At the DD-RSH-CAM level, indium at the carbon position (InC) in 3C-silicon carbide in F-43m, cubic shows a minimum In–Si interatomic distance in charge state -1 of 2.27 Å and an In off-site displacement, q = -1 of 0.01 Å.
At the hybrid DFT (HSE06) level, In on Si's site in GeSi3 in P-4m2 (an ordered alloy, on the 2g site with 2 Si + 2 Ge neighbours at a mean 2.38 Å) shows a minimum In–Si interatomic distance in charge state 0 of 2.51 Å and an In off-site displacement, q = 0 of 0.05 Å.